According to PET-OMAD-S (machine-learned potential), monoclinic ordered In0.25Ga0.5Al0.25Sb0.25As0.75 (Cm) has a polycrystalline P-wave velocity of 4.377 km s⁻¹, a vt (polycrystal) of 2.441 km s⁻¹ and an elastic-constant Debye temperature TD of 275.0 K.